First-principles data

Q: What does GGA-PBEsol give for Sc10As3Se3 (P31m)?
A: The density of states within about 0.4 eV of the Fermi level is 0.695 states/eV per atom.